wurtzite GaN with Lu on 8.33% of the cation sites, (0001) film at +2% biaxial strain, one quasi-random Ga44Lu4N48 cell
functional: DFT (PBEsol)
remark: not checked against measurements
stiffened longitudinal acoustic velocity along c: 6.91 km/s

gas-phase DEA reaction GeH3(NH2) + e⁻ → GeH2(NH2) + H⁻
functional: CCSD(T)//ωB97X-D3(BJ)
remark: not checked against measurements
thermodynamic threshold energy at 0 K: 2.76 eV

copper (space group Fm-3m), unsupported (111) film with a thickness of 1.24 nm, made, 6 atomic layers, with 9 O atoms/nm² adsorbed in an ordered layer on the top face, 300 K, current along [10-1]
functional: DFT (r2SCAN)
remark: not checked against measurements; magnetic here, unlike the bulk, perhaps spuriously; functionals differ widely on its moments
ballistic-limit G/W (chemical potential shift Δμ = -0.2 eV): 11.2 G₀/nm
ballistic-limit G/W (chemical potential shift Δμ = -0.1 eV): 11.6 G₀/nm
ballistic-limit G/W (chemical potential shift Δμ = +0.1 eV): 11.3 G₀/nm
ballistic-limit G/W (chemical potential shift Δμ = +0.2 eV): 12.1 G₀/nm

In_Hf near the a-HfO2/a-InGaZn4O7 interface, 0.7 Å into the amorphous HfO2 from interface 1, at a site bonded to 5 O
functional: HISS
remark: one site in one model; a metastable level in HSE06; the same calculation in HSE06 missed its lab check
Et − Ev (+1/0), a-InGaZn4O7: 2.17 eV
Et − Ev (0/-1), a-InGaZn4O7: 1.94 eV

the gas-phase dissociation BiOCl → BiO + Cl
functional: r2SCAN-D4//ωB97X-D3(BJ)
remark: not checked against measurements
bond dissociation energy at 0 K: 2.97 eV

the gas-phase dissociative electron attachment e⁻ + RhCp(CO)(NMe3) → Rh(CO)(NMe3)⁻ + Cp
functional: B2GP-PLYP-D3(BJ)//ωB97X-D3(BJ)
remark: not checked against measurements
thermodynamic threshold energy at 0 K: 2.02 eV

the gas-phase reaction Ti(N(CH3)2)4 + Si(OH)(NH2)3 → Ti(OSi(NH2)3)(N(CH3)2)3 + HN(CH3)2, second reactant: a molecular model of a silanol on nitride; surface modeled: silicon nitride
functional: PW6B95-D3(BJ)//ωB97X-D3(BJ)
remark: not checked against measurements
298 K activation enthalpy for the singlet channel measured from the separated-reactant asymptote: -22.4 kJ mol⁻¹

rutile titanium dioxide, missing O atom, charge 0, spin 1, about C1 symmetry, nucleus: O with 3 Ti at 1.75 to 2.03 Å, 5.78 Å from the atom with the most spin
functional: DD-PBE0 on HSE06 geometries
a_iso(¹⁷O): 2.62 MHz
b(¹⁷O) in A∥ = a + 2b: -1.05 MHz
oxygen-17 quadrupole coupling constant (QCC): 1.32 MHz
Voronoi atomic spin population ρ: 0.012 electrons

otherwise hydrogen-saturated 2×1 silicon (001) surface, band of the wag of H bonded to B and Si (mixed with the motion of the slab's own bonds; twist of BH2 bonded to two Si; one mode per cell) at the reacting site after the step B2H6(g) → BH3* + BH3(g) (at the two atoms of one dimer (bare Si and bare Si)), 2.4 nm² cell
functional: DFT (PBEsol)
remark: not checked against measurements; the product may have lower forms; less sure, as it couples to atoms that were held; rough, from few k-points
IIR per cell (in-plane, x + y): 120 km/mol

reactant complex of the gas-phase reaction Ru(chd)(CO)2 + SiH3NHSiH3 → RuH(N(SiH3)2)(chd)(CO)2, singlet; second reactant: a molecular model of an imide bridge; surface modeled: silicon nitride; chd: 1,3-cyclohexadiene
functional: r2SCAN-D4//ωB97X-D3(BJ)
remark: not checked against measurements
enthalpy relative to the separated reactants at 298 K: -115.2 kJ mol⁻¹

4H-silicon carbide, interstitial C, net spin 0 μB at charge +2 and 1 μB at charge +1
functional: DD-r2SCAN
ΔQ (+2/+1): 1.03 amu^½ Å
maximum atomic displacement between charge states +2 and +1: 0.08 Å

Ir(111) with a quarter monolayer of O adsorbed at fcc hollows in a (2×2) pattern, intact adsorbed BCl3, coverage 0.98 per nm²
functional: r2SCAN on r2SCAN+rVV10 geometries
remark: partly dissociated, with a bond stretched by over 18%; a bond of the surface opens
work function with the adsorbate present: 6.19 eV

the reaction CH3CO* + O* → CH2CO* + OH* on W(110)
functional: rev-vdW-DF2
C-H bond length in the transition state (breaking bond): 1.51 Å
H-O separation at the saddle point for the nascent bond: 1.19 Å
magnitude of the TS imaginary frequency with the slab atoms held fixed: 1252 cm⁻¹
net QTAIM charge on the adsorbate in the transition state: -2.07 e
ZPE correction to the forward barrier: -0.13 eV

monoclinic HfO2 (space group P21/c), Ti on Hf's site next to interstitial O, charge -2, on the O site with 3 Hf at 2.04 to 2.14 Å, atom: Hf with 8 O at 2.05 to 2.37 Å, 1.9 Å from the defect
functional: HSE06 ΔSCF on r2SCAN geometries
remark: such values missed their lab check, which had only other elements; the frozen core may make Hf's shifts 10 to 20% too large
Hf 4f BE shift vs. pristine crystal: -0.61 eV

lanthanum diiodide (space group I4/mmm), r2SCAN structure
functional: PBEsol + Boltzmann transport with a constant mean free path
remark: the same calculation in r2SCAN missed its lab check; without dispersion, so weakly bound layers or chains may lie too far apart; the mean Hall coefficient's sign depends on the scattering that is assumed; so anisotropic that a polycrystal's value can lie far from the mean; numerically unsure, as it hardly conducts in one direction
ordinary low-field Hall coefficient RH for B ∥ a at 295 K (negative for electrons): 4.47 ×10⁻¹⁰ m³/C
RH (ordinary, B → 0, B ∥ c, T = 295 K, negative if electron-like): 6.07 ×10⁻¹⁰ m³/C
direction-averaged initial slope dρ_H/dB of the ordinary Hall resistivity at 295 K (negative if electron-like): 5.00 ×10⁻¹⁰ m³/C

bare (110) face of InP, surface In atom (bonded to 3 P, and to F of the adsorbate; 0.3 Å below the adsorbate-free surface's top heavy atom) beside reacted F2 (split into F (on P) and F (on In)), coverage 0.68 per nm²
functional: PBEsol ΔSCF on r2SCAN+rVV10 geometries
remark: its lab check passed, but had no case like this; its calibration, in a metal, may not carry over; other products may be lower
In 3d5/2 XPS peak position on a binding-energy scale zeroed at the adsorbate-free surface's vacuum level and calibrated with one measured line: 448.93 eV

anatase TiO2 with 4 Al for Ti and 4 Sb for Ti in 8 formula units, lowest arrangement found, stress-free, space group P2/c, the ideal anatase cell's axes a ≤ b
functional: DFT (LDA)
remark: not checked against measurements
a: 3.779 Å
b: 3.779 Å
length of lattice vector c: 9.459 Å
V/f.u.: 33.77 Å^3
largest deviation of α, β or γ from 90°: 0.3 deg

In2O3 in the amorphous state, In atom (bonded to 5 O; 2.84 Å from the defect) at interstitial H (charge -1; as a hydroxyl; nearest metals In at 2.6 Å, In at 2.7 Å, In at 2.7 Å, In at 2.8 Å and In at 2.9 Å)
functional: DFT (r2SCAN)
remark: such values missed their lab check, which had only other elements; a learned potential made the glass; it may ionize in a larger cell; metals trap two of the electrons, and in HSE06 such forms are almost never as stable as charge +1
quadrupole coupling constant C_Q of ¹¹⁵In: 165 MHz
quadrupole asymmetry parameter η: 0.37

gas-phase protolysis Al(N(CH3)2)3 + HCOOH → Al(N(CH3)2)2(HCOO) + HN(CH3)2
functional: ωB97X-D3(BJ)
reaction entropy change ΔS at 298 K and a pressure of 1 bar: 6.5 J/(mol K)
change in zero-point energy on reaction: 2.6 kJ mol⁻¹

low-density amorphous structure of InGaZnO4 at 5.24 grams per cubic centimetre, O atom (bonded to 1 Ga and 2 Zn; 3.34 Å from the defect) at an O vacancy holding two H (charge +2; as one H on metal and a hydroxyl; the missing O was bonded to 2 Ga and 2 Zn; nearest metals Ga at 1.8 Å, Ga at 1.9 Å, Zn at 2.6 Å, Zn at 3.4 Å and Zn at 3.6 Å)
functional: DFT (r2SCAN)
remark: not checked against measurements; a learned potential made the glass; includes a lasting rearrangement of the glass; without the cell's charged background, about 0.2 eV higher per unit of positive charge; with the core hole its sign may differ
O 1s binding energy shift in the initial-state approximation, relative to the O mean in the pristine film: -0.47 eV
ΔEB(O 1s, initial state) with respect to the same site in the defect-free cell: 0.04 eV

Ca-Si co-doped wurtzite AlN with 12.5% Ca and 12.5% Si on the cation sites, stress-free, one quasi-random Al36Ca6Si6N48 cell
functional: r2SCAN+rVV10
mean atomic charge of Al from Bader analysis: 2.49 e
mean atomic charge of Si from Bader analysis: 3.13 e
mean atomic charge of Ca from Bader analysis: 1.42 e
mean atomic charge of N from Bader analysis: -2.44 e

carbon (space group Fd-3m), under a constant hydrostatic tension of 2 GPa, in tension along [111], other stresses relaxed, stress and strain counted from the hydrostatic state
functional: DFT (r2SCAN)
remark: on a k-mesh that may miss the band edges
calculated energy gap Eg at tensile strain ε = 12.5%: 1.20 eV
calculated energy gap Eg at tensile strain ε = 13.8%: 0.51 eV
calculated energy gap Eg at tensile strain ε = 15%: 0.15 eV

amorphous In-Ga-Zn oxide (In:Ga:Zn = 5:1:3), O vacancy (charge +1; the missing O was bonded to 1 Ga and 2 Zn; nearest metals Ga at 1.8 Å, Zn at 2.0 Å, Zn at 2.2 Å, In at 2.9 Å and Ga at 3.4 Å)
functional: DFT (r2SCAN)
remark: not checked against measurements; a learned potential made the glass; this form is never the stable one in HSE06
rms width of the whole ESR spectrum from In, Ga and H hyperfine coupling: 37.2 mT
rms EPR linewidth ΔB_rms (whole pattern, In, Ga and H hyperfine structure, top-contributing nucleus left out): 8.8 mT
spin participation ratio (as a fraction of a cell of about 170 atoms): 0.066

amorphous Si3N4 with 4.3 NH2 and 4.3 NH per 100 Å² of surface, reaction MoOF4 → MoOF3* + F* at a full inhibitor layer of acetic acid (bound by AcOH + NH2* → C2H3O2* + NH3; 4.3 per nm²), 1.16 nm² cell, gas at 10 Pa
functional: transition-state theory on optB88-vdW//r2SCAN+rVV10
remark: not checked against measurements; from a constrained structure, not a true saddle; its edge-sharing tetrahedra may be unusually reactive; one patch of a glass that a learned potential made; the slab has a lower form; the true top may be higher; with estimated vibrations
log10 of the rate constant from the adsorbed state in s⁻¹ at 400 °C: 2.7

nickel monoaluminide (space group Pm-3m), Ru at the Ni position
functional: DFT (r2SCAN)
remark: not checked against measurements
formation energy above that of the most favorable Ru site, at the Ni-rich extreme where the formation energy of a native defect falls to zero: 0.00 eV
formation energy above that of the most favorable Ru site, at the Al-rich extreme where the formation energy of a native defect falls to zero: 0.00 eV
formation energy above that of the most favorable Ru site, for chemical potentials at the middle of their allowed range: 0.00 eV

amorphous In-Ga mixed oxide with a molar In-to-Ga ratio of 1:1, O atom (bonded to 3 In at 2.10 to 2.18 Å), defect-free, quenched sample 4
functional: DFT (r2SCAN)
remark: such values missed their lab check; a learned potential made the glass
C_Q(¹⁷O): 5.64 MHz
quadrupole asymmetry parameter η: 0.14

P–Ti pair (neutral atoms, isolated), lowest electronic state found, relative to the separate atoms
functional: scalar-relativistic Hartree-Fock
remark: not checked against measurements
interatomic potential at 0.15 Å: 11378.2 eV
interatomic potential at 0.2 Å: 6519.9 eV
interatomic potential at 0.25 Å: 4155.2 eV
interatomic potential at 0.3 Å: 2830.6 eV
interatomic potential at 0.35 Å: 1932.1 eV
interatomic potential at 0.4 Å: 1358.4 eV

reaction AlH(Cp)* → AlH* + (Cp)* on Al/Sc-terminated Al3Sc(111)
functional: r2SCAN+rVV10//rev-vdW-DF2
remark: the same calculation in rev-vdW-DF2 missed its lab check
ETS − EIS, with the adsorbed reactant as initial state: 0.62 eV

gas-phase dissociative ionization e⁻ + TeCl(NEtMe) → Te(NEtMe)⁺ + Cl + 2 e⁻
functional: ωB97M-V//ωB97X-D3(BJ)
remark: not checked against measurements; a ground state's spin is unsure; spin-contaminated
thermodynamic threshold energy at 0 K: 10.15 eV

dissociative electron attachment to gas-phase SeF2 yielding SeF⁻ + F
functional: r2SCAN-D4//ωB97X-D3(BJ)
remark: not checked against measurements
thermodynamic threshold energy at 0 K: 1.40 eV

c-boron arsenide, Sn at the B position, charge +1, no free-carrier scattering, 1e20 defects/cm³
functional: PBEsol (partly with r2SCAN force constants) + T-matrix and Boltzmann transport
remark: the same calculation in r2SCAN missed its lab check on dopants that give free carriers; from a small supercell, whose images affect the defect strongly
lattice thermal conductivity κL at 200 K: 180 W/mK
lattice thermal conductivity κL at 400 K: 122 W/mK
lattice thermal conductivity κL at 600 K: 97.5 W/mK

CaTiO3 perovskite, (111) film clamped to the lattice of SrRuO3, space group Pc, pseudocubic axes a ≤ b ≤ c, single domain at 0 K and fixed strain
functional: DFT (LDA)
remark: the same calculation in r2SCAN+rVV10 missed its lab check; seems to include a switch that may be irreversible; the cell is polar, so this may be a frozen ferroelectric's response; r2SCAN+rVV10 missed a lab check of how strain shifts anatase's soft mode; r2SCAN+rVV10 overestimates undoped CaTiO3's permittivity
induced polarization along the film normal at E = 1 MV/cm (softer bias polarity): 22.20 μC/cm2
capacitive energy density at 1 MV/cm (E ⊥ film plane, softer bias direction): 9.67 J/cm³